- amorphous 4:2:3 indium-gallium-zinc oxide, Zn atom (with a share of the trapped electrons; neighbours O at 1.91, 1.98 and 2.33 Å; nearest metal Ga at 2.50 Å; 1.72 Å from the defect) at an O vacancy (charge 0; the missing O was bonded to 1 In, 1 Ga and 2 Zn; nearest metals Ga at 1.5 Å, Zn at 1.7 Å, Zn at 2.1 Å, In at 2.4 Å and Zn at 3.4 Å): r²SCAN (remark: not checked against measurements; a learned potential made the glass; with the core hole its sign may differ) initial-state Zn 1s binding-energy shift (relative to its element's mean in the defect-free film) 0.93 eV, initial-state Zn 1s binding-energy shift (relative to the same atom without the defect) 0.41 eV
- Be-Si co-doped h-BN-like AlN (8.33% Be, 8.33% Si of cation sites), constrained to be planar, fully relaxed, single Al40Be4Si4N48 SQS: PBEsol (remark: not checked against measurements) energy relative to the wurtzite phase 206.1 meV per formula unit